SrZnB₂O₅ (C2); DFT-r2SCAN; lowest ω_opt(Γ) (< 0 if imaginary): 104.9 1/cm; ⟨ε∞⟩: 2.878; static refractive index n(0) averaged over directions: 1.696
Ba₂Cd₃Ge (R3̄m); DFT-r2SCAN; incompressibility: 38 GPa
TiPdNiGa (F4̄3m); DFT (LDA); heat of formation: -0.6 eV/atom
SnGe₄SSe₄ (R3m), -3% uniaxial strain along [0001], other dimensions held; DFT-r2SCAN; mean distance to the closest neighbouring atom: 2.644 angstrom; shortest Se–neighbor distance in the first coordination shell: 2.634 angstrom; longest Se–neighbour distance in the first coordination sphere: 3.100 angstrom